Calculated properties

* (113)-oriented TiNi15Si4 surface (P4/mmm), no spin: r2SCAN surface energy per unit area 2.4 J m-2
* CsAsF6 (caesium hexafluoroarsenate) (R-3m): r2SCAN computed Eg^dir 6.63 eV
* ordered SrSmGa0.75Al0.25O4 (P1): rev-vdW-DF2 volume 14 Å^3/atom
* (11-20)-oriented gamma2-Mn5Al8 surface (R3m): r2SCAN vacuum work function 4.3 eV
* Ba4TaN4 (P-1): r2SCAN formation energy from the elements -1.1 eV/atom
* Hg2GeO4 (Fddd): r2SCAN magnetic moment per atom 0.0 μB/atom
* Ag3Hg(AsO4)Te (P2_13): r2SCAN magnetic moment per atom 0.0 μB/atom
* KCu3Zr2O6 (P6_3/mcm): r2SCAN mass per unit volume 4.71 g/cm^3, energy above the lowest-energy combination of other phases 68 meV/atom, atomization energy per atom 5.62 eV/atom
* (001)-oriented Pt3CuAl surface (Cmcm): r2SCAN vacuum work function 5.1 eV
* HfAuAl (F-43m): HSE06 computed bandgap energy 0.9 eV
* TaW2MoTcO15 (R3c): HSE06 computed Eg^dir 2.42 eV
* AlNbO4 (aluminum orthoniobate) (I4_1md), (110) slab: r2SCAN (remark: on (110), next to Nb and O) energy barrier for dissociating gaseous H2 on the surface (r²SCAN) 0.58 eV, H2 dissociation barrier relative to the adsorbed molecule at the r2SCAN level 0.78 eV, H2 dissociation TS energy (r2SCAN) 0.58 eV, energy of dissociatively adsorbed H2 with adjacent fragments, using the r²SCAN functional 0.17 eV
* Y5AlTiSi5O21 (P1): PBE0 formation energy from the elements -3.3 eV/atom
* SrCuAs (P63/mmc): r2SCAN magnetic moment per atom 0.0 μB/atom
* Hf8Ti16O47Te (Cm): a learned potential, on a structure that the potential relaxed and DFT didn't V_MLIP (MLIP-relaxed geometry, not DFT-relaxed) 11.50 Å^3/atom, MLIP formation energy (MLIP-relaxed structure, no DFT relaxation) -3.355 eV/atom, MLIP energy above competing phases (MLIP-relaxed structure, no DFT relaxation) 72 meV/atom
* (001)-oriented Fe5Zn surface (P4/mmm), slab: large: RPBE Ead of H using RPBE -0.24 eV, Ead of N using RPBE -0.97 eV, RPBE adsorption energy difference E_ads(H) − E_ads(N) 0.73 eV